First-principles data

Crystal; Symmetry; Case; Functional; Remark; Result
(001) superlattice composed of the perovskites SrTiO3 and CaTiO3; -; 1 and 1 cation planes in turn, stress-free, space group Pmc21; r2SCAN+rVV10; not checked against measurements; "O weight at the valence band maximum (VBM) 0.96; fractional contribution of titanium to the conduction band edge 0.94"
a-In-Zn-O (cation ratio In:Zn = 1:5); -; O atom (bonded to 2 In and 2 Zn at 1.92 to 2.20 Å), defect-free, quenched sample 1; HSE06 on r2SCAN geometries; "such values missed their lab check; a learned potential made the glass"; nuclear quadrupole coupling constant C_Q of ¹⁷O -2.97 MHz
molybdenum tribromide; #193; -; optB88-vdW//rev-vdW-DF2; "not checked against measurements; has imaginary modes; open d shells are described poorly without a U"; E_form (from solid Mo and Br₂ gas) -0.86 eV atom⁻¹
the reaction Ir(C2H4)(CO)3* → Ir(CO)3* + C2H4* on Al/Ir-terminated IrAl(110); -; -; optB88-vdW//rev-vdW-DF2; "the same calculation in rev-vdW-DF2 missed its lab check; the barrier may be too low, as DFT didn't follow the whole path; the barrier may be far too high, as the path may not begin at the reactant's lowest pose"; activation barrier relative to the adsorbed reactant 0.68 eV
Pb at the Σ5 (310)[001] symmetric tilt grain boundary in fcc Cu; -; one solute atom per 0.81 nm²; r2SCAN; not checked against measurements; surface binding energy of the solute relative to a substitutional site in bulk Cu, negative for binding, for the site inherited from the cleaved boundary -2.40 eV
Mn–Sr pair (neutral atoms, isolated); -; lowest electronic state found, head-on collision, by centre-of-mass energy; scalar-relativistic MP2; "not checked against measurements; less sure, as one determinant describes the pair poorly"; minimum interatomic separation R_min in a collision at 3 eV 2.327 Å
a-Si3N4 with an areal density of 4.3 per nm² for NH2 and 4.3 per nm² for NH; -; "reaction N-[C3H7Cl2Si]* + Ru(EtCp)2 → N-Ru(EtCp)* + [C3H7Cl2Si]EtCp (Ru(EtCp)2 = bis(ethylcyclopentadienyl)ruthenium) at a full inhibitor layer of trichloro(propyl)silane (bound by Si(nPr)Cl3 + H* → SiC3H7Cl2* + HCl; 2.6 per nm²), less one molecule per cell,, 1.16 nm² cell, gas at 10 Pa"; transition-state theory on optB88-vdW//r2SCAN+rVV10; "not checked against measurements; a spectator ligand has slipped on or left its metal; from a constrained structure, not a true saddle; its edge-sharing tetrahedra may be unusually reactive; one patch of a glass that a learned potential made; the separated products may be too high; the slab has a lower form; with estimated vibrations"; "log10 of the site-normalized net reaction rate in s⁻¹ at 150 °C, with competing channels neglected -33.0; log10 of the site-normalized net reaction rate in s⁻¹ at 250 °C, with competing channels neglected -26.9; log10 of the site-normalized net reaction rate in s⁻¹ at 350 °C, with competing channels neglected -22.8"
reactant complex of the gas-phase reaction HfCpCl3 + Si(O)(OSiH3)2 → Hf(OSiCl(OSiH3)2)CpCl2; -; "singlet; second reactant: a molecular model of a silanone, which is an Si=O; surface modeled: silica"; PW6B95-D3(BJ)//ωB97X-D3(BJ); not checked against measurements; 298 K enthalpy referenced to the isolated reactants -101.1 kJ/mol
pristine NiAl (110) facet; -; "surface Al atom (bonded to 6 Ni and 3 Al, and to O of the adsorbate; 0.2 Å above the adsorbate-free surface's top heavy atom; one of 2 alike) beside intact adsorbed Si(OEt)4, coverage 1.08 per nm²"; RPBE ΔSCF on r2SCAN+rVV10 geometries; "its lab check passed, but had no case like this; partly dissociated, with a bond stretched by over 18%; its calibration, in a metal, may not carry over"; Al 2p3/2 core-level binding energy relative to EF (calibrated against one experimental peak) 72.83 eV
P21/c Hf0.5Zr0.5O2 with 37.5% of the cations replaced by Sn; -; stress-free, one quasi-random Sn12Hf10Zr10O64 cell; LDA; "not checked against measurements; the monoclinic phase is strongly distorted"; ε∞ (mean) 4.98
InGaZnO4 in the amorphous state; -; "O atom (neighbours Zn at 1.89 Å (which has 4 O), Zn at 1.91 Å (3 O), In at 2.07 Å (5 O); 2.46 Å from the defect) at an O vacancy (charge 0; the missing O was bonded to 1 In, 1 Ga and 1 Zn; nearest metals In at 1.4 Å, Ga at 1.6 Å, Zn at 2.3 Å, Zn at 2.8 Å and Zn at 3.0 Å), 1 eV broadening, energy scale calibrated to ZnO's measured peak"; r2SCAN with half a core hole; "not checked against measurements; a learned potential made the glass"; σ_peak of the O K-edge absorption (single peak) 1.26 Mb
amorphous In-Ga-Zn-O (In:Ga:Zn = 1:1:2); -; In atom (bonded to 6 O at 2.06 to 2.47 Å), defect-free, quenched sample 3; HSE06 on r2SCAN geometries; "such values missed their lab check, which had only other elements; a learned potential made the glass; the sign means little, as η is near 1"; ¹¹⁵In quadrupolar coupling constant C_Q 227 MHz
a Si dangling bond (backed by three N) near the interface of Si3N4 on the polar faces of Al0.25Ga0.75N; -; 1.0 Å into the amorphous Si3N4 from interface 2, the N face, (000-1), of Al0.25Ga0.75N against Si3N4, total charge 0, reaction: Si• + HF → Si-F + H; r2SCAN; "one path at one site in one model; the released atom ends up bonded, not free; the start was held apart, and is no minimum; not checked against measurements"; initial-state energy relative to the isolated neutral dangling bond and gas-phase HF -0.55 eV
bulk HfF4; C2/c; etch reaction HfF4(s) + CF3COOH(g) → HfF3(CF3COO)(g) + HF(g); RPBE//r2SCAN+rVV10; only r2SCAN+rVV10 has a lab check's verdict; overall reaction energy, normalised to the number of atoms removed 0.93 eV
amorphous Al2O3 with 7.2 OH/nm²; -; "reaction O-H* + HfCl4 → O-HfCl3* + HCl at a full inhibitor layer of bis(dimethylamino)dimethylsilane (bound by SiMe2(NMe2)2 + H* → SiC4H12N* + C2H7N; 1.8 per nm²), 1.11 nm² cell, gas at 10 Pa"; transition-state theory on r2SCAN+rVV10; "not checked against measurements; a lower path may exist; from a constrained structure, not a true saddle; one patch of a glass that a learned potential made; the separated products may be too high; the slab has a lower form; the top may be a constrained point on the way into the layer; with estimated vibrations"; "log10 of the site-normalized net reaction rate in s⁻¹ at 150 °C, with competing channels neglected 0.0; log10 of the site-normalized net reaction rate in s⁻¹ at 250 °C, with competing channels neglected 1.3; log10 of the site-normalized net reaction rate in s⁻¹ at 350 °C, with competing channels neglected 1.0"
one Zn atom on free-standing monolayer 1T-HfS2 with two S vacancies, one in each face and as close as they can be; -; -; RPBE on r2SCAN+rVV10 geometries; the same calculation in r2SCAN+rVV10 missed its lab check; "binding energy at the most stable site, relative to the free atom (positive = bound) 0.29 eV; energy at the penetration transition state, referenced to the free atom 0.80 eV; energy at the most stable site relative to an adatom on the pristine sheet -0.44 eV; energy change from an adatom on the pristine sheet to the transition state for crossing the sheet 0.65 eV"